Simulation summary

one Zn atom on free-standing monolayer 1H-MoS2 with two S vacancies, one in each face and as close as they can be; HSE06+rVV10 on r2SCAN+rVV10 geometries (remark: not checked against measurements; assumes that the spin changes freely); through-sheet diffusion barrier from where the atom lands: 2.65 eV
a-SiO₂, reaction Si-O + NH3 → Si-NH2 + H-O of one molecule with one Si-O bond, pre-reaction complex at a representative 1.63 Å Si–O bond, attacked Si coordinated by 4 O, leaving O by 2 Si at 125° to that bond; r2SCAN+rVV10 (remark: a learned potential made the glass); leaving-group distance d(Si–O_lg) at the attacked Si: 1.62 Å; Si–N_mol distance at the attacked Si: 3.60 Å; distance between the attacking molecule's nitrogen and the transferring hydrogen: 1.02 Å; distance between the leaving-group oxygen and the transferring hydrogen: 5.33 Å
monoclinic ordered Hf₀.₅Zr₀.₅O₂ (Pc, #7), (Hᵢ–Oᵢ) defect complex, ordered alloy, lowest-energy configuration for each charge state; DFT-HSE06 (remark: not checked against measurements); lowest principal elastic dipole moment at charge -1 and EF = Ev (positive sign: defect expands the lattice): 7.4 eV; intermediate principal double-force moment of the defect (elastic dipole, positive = expansive), charge -1, Fermi level at the top of the valence band: 12.4 eV; largest eigenvalue of the defect force-dipole tensor at charge -1, with the Fermi level at the valence band edge (positive when the defect expands the lattice): 18.8 eV
NH₂/NH-terminated β-Si₃N₄(0001) with 6.0 NH₂ nm⁻² and 6.0 NH nm⁻², surface N atom (bonded to H and Si, and to Ga of the adsorbate; accepting an H bond from N, donating an H bond to N; level with the adsorbate-free surface's top heavy atom) beside the adsorbed product of the step N-H* + GaMe3 → N-GaMe2* + CH4, areal coverage of 0.67 per square nanometer; HSE06 ΔSCF on r2SCAN+rVV10 geometries (remark: its lab check passed, but had no case like this; the product may have lower forms); N 1s BE (vs. E_vac of the adsorbate-free surface, one-point calibration to experiment): 400.96 eV; nitrogen 1s core-electron binding energy shift (ΔCEBE) from the same level in the substrate: 0.52 eV
amorphous oxide of Ga and Zn in the atomic ratio 1:1, O atom (bonded to 2 Ga and 2 Zn; 3.02 Å from the defect) at interstitial H (charge -1; as a hydroxyl; nearest metals Ga at 2.4 Å, Zn at 2.4 Å, Zn at 2.7 Å, Zn at 3.1 Å and Zn at 3.2 Å); DFT-r2SCAN (remark: not checked against measurements; a learned potential made the glass; metals trap two of the electrons, and in HSE06 such forms are almost never as stable as charge +1; includes a lasting rearrangement of the glass; without the cell's charged background, about 0.2 eV higher per unit of positive charge; with the core hole its sign may differ); initial-state O 1s binding energy relative to the average for oxygen in the defect-free film: 0.04 eV; O 1s BE shift (initial state only, same atom, defective minus pristine): -0.10 eV
C (Fd-3m), Hg on C's site, in its lowest form at each charge; DFT-r2SCAN (remark: the spin is unsure); acceptor ionization energy (0/-): 2.35 eV; dε(0/-1)/dP, referenced to the VBM: 3 meV/GPa; pressure dependence of the (0/-1) level depth below EC, d(EC − ET)/dP: 2 meV/GPa
gas-phase dissociative ionization e⁻ + InMe(NMe2)2 → In(NMe2)2 + CH3⁺ + 2 e⁻; r2SCAN-D4//ωB97X-D3(BJ) (remark: not checked against measurements); 0 K thermochemical threshold energy: 12.40 eV
calcium–cobalt neutral-atom pair in isolation, lowest electronic state found, relative to the separated-atom limit; scalar-relativistic MP2 (remark: not checked against measurements; far from CCSD(T), as second order isn't enough); interaction energy ΔE_int at 1.1 Å: 32.08 eV; interaction energy ΔE_int at 1.2 Å: 16.86 eV; interaction energy ΔE_int at 1.3 Å: 7.431 eV; interaction energy ΔE_int at 1.4 Å: 2.696 eV